First-principles data

| Formula | Space group | Case | Functional | Remark | Formation energy above that of the most favorable Cl site, at the Sc-rich extreme where the formation energy of a native defect falls to zero [eV] | Formation energy above that of the most favorable Cl site, at the Si-rich extreme where the formation energy of a native defect falls to zero [eV] | Formation energy relative to the most stable Cl site, at the midpoint of the chemical potential range [eV] |
|---|---|---|---|---|---|---|---|
| scandium monosilicide | No. 63 | off-center substitutional Cl at the Sc site | r2SCAN meta-GGA | not checked against measurements | 6.30 | 0.00 | 2.71 |